TiNbC2 [P4/mmm, #123] | WC | density of states within about 0.2 eV of the Fermi level 0.317 states/eV per atom | mean Fermi velocity 6.276 10⁵ m/s
C40 TaSi2(0001) surface, 8.7 Å thick film | GGA-PBEsol | density of states within about 0.2 eV of the Fermi level 0.735 states/eV per atom
Fe2CoNi(110) surface [Pmmm, #47], 8.1 Å thick film | DFT-LDA | density of states within about 0.2 eV of the Fermi level 1.171 states/eV per atom | spin polarisation near the Fermi level -47.46 % | largest spin moment on one atom 2.752 μB
Hf2P3I3 [Pm] | GGA-PBE | density of states within about 0.2 eV of the Fermi level 0.196 states/eV per atom
AgCuAl2 [Pmmm] | DFT-LDA | density of states within about 0.2 eV of the Fermi level 0.286 states/eV per atom | mean Fermi velocity 10.60 10⁵ m/s
hcp Co(0001) surface, 10.1 Å thick film | GGA-PBEsol | density of states within about 0.2 eV of the Fermi level 0.997 states/eV per atom | spin polarisation near the Fermi level -68.38 % | largest spin moment on one atom 1.791 μB
TiGeSi [C2/c, #15] | GGA-PBEsol | density of states within about 0.2 eV of the Fermi level 0.355 states/eV per atom
LaIrP [I41md, #109] | GGA-PBEsol | density of states within about 0.2 eV of the Fermi level 0.595 states/eV per atom
C54 TiSi2(001) surface, 8.6 Å thick film | r²SCAN | density of states within about 0.2 eV of the Fermi level 0.716 states/eV per atom
NbSiC2(11-20) surface [P3m1, #156], 6.4 Å thick film | r²SCAN | density of states within about 0.2 eV of the Fermi level 0.189 states/eV per atom
Cr [Im-3m, #229] | GGA-PBE (remark: doubtful) | density of states within about 0.2 eV of the Fermi level 0.701 states/eV per atom | mean Fermi velocity 5.223 10⁵ m/s
B2 RhAl [Pm-3m, #221] | DFT-LDA | density of states within about 0.2 eV of the Fermi level 0.289 states/eV per atom
Ni2GeSi(110) surface [Pmm2, #25], 6.9 Å thick film | vdW-DF-cx | density of states within about 0.2 eV of the Fermi level 0.368 states/eV per atom
Mo2CoS4 [C2/m, #12] | GGA-PBE | density of states within about 0.2 eV of the Fermi level 0.485 states/eV per atom
BaSi [Cmcm], (100) surface, 4.9 Å film | r²SCAN | density of states within about 0.2 eV of the Fermi level 1.111 states/eV per atom
NbS2 [P42/mnm] | AM05 | density of states within about 0.2 eV of the Fermi level 0.498 states/eV per atom
Ti2SiGe [C2/m], (010) surface, 3.7 Å film | GGA-PBE | density of states within about 0.2 eV of the Fermi level 1.577 states/eV per atom
InBi(100) surface [P4/nmm, #129], 7.5 Å thick film | WC | density of states within about 0.2 eV of the Fermi level 0.576 states/eV per atom
PtPdGe2(100) surface [Pmn21, #31], 7.3 Å thick film | GGA-PBEsol | density of states within about 0.2 eV of the Fermi level 0.430 states/eV per atom
Mg2Ag, (001)-oriented film, approximately 10 Å thick, with Li on the outermost Mg sites | PBE+D4 (remark: doubtful) | density of states within about 0.2 eV of the Fermi level 0.341 states/eV per atom
Ni2PAs(11-20) surface [P-6m2, #187], 5.2 Å thick film | GGA-PBE | density of states within about 0.2 eV of the Fermi level 0.405 states/eV per atom
HfTa2Ge6 [C222], (001) surface, 13.7 Å film | GGA-PBEsol | density of states within about 0.2 eV of the Fermi level 0.557 states/eV per atom
CaAl2Ge2 [P-3m1, #164] | revPBE+D3(BJ) | density of states within about 0.2 eV of the Fermi level 0.110 states/eV per atom
RhCuAl2(110) surface [P4/mmm, #123], 4.2 Å thick film | GGA-PBE | density of states within about 0.2 eV of the Fermi level 0.583 states/eV per atom